First-principles data

At the r2SCAN+rVV10 level, orthorhombic Na$_2$AgSb [Cmcm, orthorhombic] shows a K/G of 1.67, a longitudinal elastic wave velocity (v$_l$) of 3.38 km s⁻¹, a transverse sound velocity of 1.95 km s⁻¹, a mean acoustic wave velocity of 2.17 km s⁻¹, a T$_{Debye}$ of 219 K and a κ$_{ph}$,min of 0.47 W/mK.

At the r2SCAN+U level, triclinic MgNi$_2$AsO$_6$ [P1, triclinic] shows a K/G of 1.99, a longitudinal elastic wave velocity (v$_l$) of 7.60 km s⁻¹, a transverse sound velocity of 4.17 km s⁻¹, a mean acoustic wave velocity of 4.65 km s⁻¹, a T$_{Debye}$ of 651 K and a κ$_{ph}$,min of 2.0 W/mK.

According to r2SCAN+U, CaMg14CoO16 [Pmmm] has a K/G of 1.32, a longitudinal elastic wave velocity (v$_l$) of 9.34 km s⁻¹, a transverse sound velocity of 5.73 km s⁻¹, a mean acoustic wave velocity of 6.32 km s⁻¹, a T$_{Debye}$ of 885 K and a κ$_{ph}$,min of 2.6 W/mK.

According to r²SCAN, Ca4PtN [C2/c] (remark: metallic, and in good metals electrons carry most of the heat) has a K/G of 2.00, a longitudinal elastic wave velocity (v$_l$) of 4.42 km s⁻¹, a transverse sound velocity of 2.42 km s⁻¹, a mean acoustic wave velocity of 2.70 km s⁻¹, a T$_{Debye}$ of 276 K and a κ$_{ph}$,min of 0.61 W/mK.

At the r²SCAN level, RhCu3Al4 [P4/mmm] (remark: metallic, and in good metals electrons carry most of the heat) shows a K/G of 2.63, a longitudinal elastic wave velocity (v$_l$) of 5.97 km s⁻¹, a transverse sound velocity of 3.00 km s⁻¹, a mean acoustic wave velocity of 3.36 km s⁻¹, a T$_{Debye}$ of 425 K and a κ$_{ph}$,min of 1.2 W/mK.

According to r²SCAN, hexagonal Gd$_2$Ni$_{12}$As$_7$ [P$\bar{6}$, hexagonal] (remark: metallic, and in good metals electrons carry most of the heat) has a K/G of 2.98, a longitudinal elastic wave velocity (v$_l$) of 5.05 km s⁻¹, a transverse sound velocity of 2.43 km s⁻¹, a mean acoustic wave velocity of 2.73 km s⁻¹, a T$_{Debye}$ of 341 K and a κ$_{ph}$,min of 0.97 W/mK.

According to r²SCAN, tetragonal CrPt$_6$Cu [P4/mmm, tetragonal] (remark: metallic, and in good metals electrons carry most of the heat) has a K/G of 2.78, a longitudinal elastic wave velocity (v$_l$) of 4.41 km s⁻¹, a transverse sound velocity of 2.17 km s⁻¹, a mean acoustic wave velocity of 2.44 km s⁻¹, a T$_{Debye}$ of 297 K and a κ$_{ph}$,min of 0.82 W/mK.

At the r²SCAN level, hexagonal Zr$_3$RhIr$_2$Al$_3$ [P$\bar{6}$2m, hexagonal] (remark: metallic, and in good metals electrons carry most of the heat) shows a K/G of 2.76, a longitudinal elastic wave velocity (v$_l$) of 5.31 km s⁻¹, a transverse sound velocity of 2.63 km s⁻¹, a mean acoustic wave velocity of 2.95 km s⁻¹, a T$_{Debye}$ of 340 K and a κ$_{ph}$,min of 0.88 W/mK.

At the r²SCAN level, orthorhombic ScCuIn$_2$ [Cmcm, orthorhombic] (remark: metallic, and in good metals electrons carry most of the heat) shows a K/G of 2.05, a longitudinal elastic wave velocity (v$_l$) of 4.44 km s⁻¹, a transverse sound velocity of 2.41 km s⁻¹, a mean acoustic wave velocity of 2.69 km s⁻¹, a T$_{Debye}$ of 297 K and a κ$_{ph}$,min of 0.71 W/mK.

According to r²SCAN, hexagonal ThCoSn [P$\bar{6}$2m, hexagonal] (remark: metallic, and in good metals electrons carry most of the heat) has a K/G of 2.25, a longitudinal elastic wave velocity (v$_l$) of 4.16 km s⁻¹, a transverse sound velocity of 2.20 km s⁻¹, a mean acoustic wave velocity of 2.46 km s⁻¹, a T$_{Debye}$ of 265 K and a κ$_{ph}$,min of 0.62 W/mK.

According to r²SCAN, orthorhombic Sr$_3$Cu$_4$Si$_4$ [Immm, orthorhombic] (remark: metallic, and in good metals electrons carry most of the heat) has a K/G of 1.77, a longitudinal elastic wave velocity (v$_l$) of 5.21 km s⁻¹, a transverse sound velocity of 2.95 km s⁻¹, a mean acoustic wave velocity of 3.29 km s⁻¹, a T$_{Debye}$ of 361 K and a κ$_{ph}$,min of 0.84 W/mK.

According to r²SCAN, orthorhombic ordered Ta$_{0.5}$Nb$_{0.5}$O$_2$ [Cmmm, orthorhombic] (remark: metallic, and in good metals electrons carry most of the heat) has a K/G of 2.43, a longitudinal elastic wave velocity (v$_l$) of 7.13 km s⁻¹, a transverse sound velocity of 3.67 km s⁻¹, a mean acoustic wave velocity of 4.11 km s⁻¹, a T$_{Debye}$ of 538 K and a κ$_{ph}$,min of 1.6 W/mK.

At the r²SCAN level, rhombohedral Mn$_2$ScZrS$_6$ [R3, rhombohedral] (remark: metallic, and in good metals electrons carry most of the heat) shows a K/G of 2.90, a longitudinal elastic wave velocity (v$_l$) of 5.78 km s⁻¹, a transverse sound velocity of 2.81 km s⁻¹, a mean acoustic wave velocity of 3.16 km s⁻¹, a T$_{Debye}$ of 345 K and a κ$_{ph}$,min of 0.86 W/mK.

At the r²SCAN level, Ti3W2O12 [Pbcn] shows a K/G of 1.95, a longitudinal elastic wave velocity (v$_l$) of 4.98 km s⁻¹, a transverse sound velocity of 2.75 km s⁻¹, a mean acoustic wave velocity of 3.06 km s⁻¹, a T$_{Debye}$ of 359 K and a κ$_{ph}$,min of 0.90 W/mK.

At the r2SCAN+rVV10 level, monoclinic BaSb$_3$ [C2/m, monoclinic] (remark: metallic, and in good metals electrons carry most of the heat) shows a K/G of 1.56, a longitudinal elastic wave velocity (v$_l$) of 3.16 km s⁻¹, a transverse sound velocity of 1.86 km s⁻¹, a mean acoustic wave velocity of 2.06 km s⁻¹, a T$_{Debye}$ of 188 K and a κ$_{ph}$,min of 0.36 W/mK.

According to r²SCAN, tetragonal Mg$_4$Pd$_5$In [P4/mmm, tetragonal] (remark: metallic, and in good metals electrons carry most of the heat) has a K/G of 4.66, a longitudinal elastic wave velocity (v$_l$) of 4.25 km s⁻¹, a transverse sound velocity of 1.74 km s⁻¹, a mean acoustic wave velocity of 1.97 km s⁻¹, a T$_{Debye}$ of 232 K and a κ$_{ph}$,min of 0.68 W/mK.

At the r²SCAN level, rhombohedral zinc metatitanate [R$\bar{3}$c, rhombohedral] shows a K/G of 2.15, a longitudinal elastic wave velocity (v$_l$) of 8.26 km s⁻¹, a transverse sound velocity of 4.43 km s⁻¹, a mean acoustic wave velocity of 4.94 km s⁻¹, a T$_{Debye}$ of 678 K and a κ$_{ph}$,min of 2.0 W/mK.

At the r²SCAN level, tetragonal V$_2$Ni$_9$Si [P4/mmm, tetragonal] (remark: metallic, and in good metals electrons carry most of the heat) shows a K/G of 2.25, a longitudinal elastic wave velocity (v$_l$) of 6.61 km s⁻¹, a transverse sound velocity of 3.50 km s⁻¹, a mean acoustic wave velocity of 3.91 km s⁻¹, a T$_{Debye}$ of 527 K and a κ$_{ph}$,min of 1.6 W/mK.

According to r²SCAN, tetragonal CuMgO₂ [I4₁/amd] has a K/G of 1.67, a longitudinal elastic wave velocity (v$_l$) of 7.26 km s⁻¹, a transverse sound velocity of 4.19 km s⁻¹, a mean acoustic wave velocity of 4.65 km s⁻¹, a T$_{Debye}$ of 653 K and a κ$_{ph}$,min of 1.9 W/mK.

According to r²SCAN, HfTiPt6 [P4/mmm] (remark: metallic, and in good metals electrons carry most of the heat) has a K/G of 2.14, a longitudinal elastic wave velocity (v$_l$) of 4.71 km s⁻¹, a transverse sound velocity of 2.53 km s⁻¹, a mean acoustic wave velocity of 2.83 km s⁻¹, a T$_{Debye}$ of 337 K and a κ$_{ph}$,min of 0.87 W/mK.

According to r²SCAN, InRhIrO6 [P-31c] (remark: metallic, and in good metals electrons carry most of the heat) has a K/G of 2.71, a longitudinal elastic wave velocity (v$_l$) of 5.73 km s⁻¹, a transverse sound velocity of 2.85 km s⁻¹, a mean acoustic wave velocity of 3.20 km s⁻¹, a T$_{Debye}$ of 422 K and a κ$_{ph}$,min of 1.2 W/mK.

At the r²SCAN level, Ni4GaSi [Pmc21] (remark: metallic, and in good metals electrons carry most of the heat) shows a K/G of 2.47, a longitudinal elastic wave velocity (v$_l$) of 6.10 km s⁻¹, a transverse sound velocity of 3.13 km s⁻¹, a mean acoustic wave velocity of 3.50 km s⁻¹, a T$_{Debye}$ of 469 K and a κ$_{ph}$,min of 1.4 W/mK.

According to r²SCAN, ZnCo2S4 [Fd-3m] has a K/G of 1.86, a longitudinal elastic wave velocity (v$_l$) of 6.53 km s⁻¹, a transverse sound velocity of 3.66 km s⁻¹, a mean acoustic wave velocity of 4.07 km s⁻¹, a T$_{Debye}$ of 484 K and a κ$_{ph}$,min of 1.2 W/mK.

According to r2SCAN+rVV10, orthorhombic CsLi$_2$Br$_3$ [Immm, orthorhombic] has a K/G of 2.22, a longitudinal elastic wave velocity (v$_l$) of 3.00 km s⁻¹, a transverse sound velocity of 1.59 km s⁻¹, a mean acoustic wave velocity of 1.78 km s⁻¹, a T$_{Debye}$ of 173 K and a κ$_{ph}$,min of 0.37 W/mK.